Calculated properties

Formula, Functional, Remark, Formation energy from the elements [eV per atom]
gamma-SiGe2N4, PBE+D2, doubtful: it includes the strain energy of another functional's geometry, -0.36